[DFT (LDA)] orthorhombic intermetallic Ta2Ti2Mo5 (No. 42) (remark: doubtful: it includes the strain energy of another functional's geometry): mixing energy relative to Ti4Mo5 and Ta4Mo5 in the Fmmm structure = 3.194 meV/atom